First-principles data

PBEsol run on Bi₄NiPdCs₄ (space group C2/m) finished: mean bond length between the Bi site and its 3 nearest neighbours = 2.766 Å
WC run on TlZn₃PAs₂ (space group P6̄m2), +1% biaxial (0001) strain at constant perpendicular cell length finished: electronic DOS in a window of about ±0.2 eV centered on the Fermi energy = 0.522 states/eV per atom
SevenNet-0 (machine-learned potential) run on Li2CdSnS4 (space group Pmn21), +1.5% biaxial strain in the (010) plane finished: energy relative to the unstrained structure = 2.063 meV/atom, ⟨σ∥⟩ (tension positive) = 0.930 GPa
PBE+D3 run on Sb₂Ga₂PAs₃ (space group Cm) (remark: doubtful: it includes the strain energy of another functional's geometry) finished: E_form = -0.1 eV per atom